[r²SCAN+rVV10] CsYTe₄ (space group I4/mcm): volume per atom = 37.0 Å³/atom
[r²SCAN+rVV10] La5Os2Si2Sb2O3Br (space group P4/nmm): volume per atom = 21.6 Å³/atom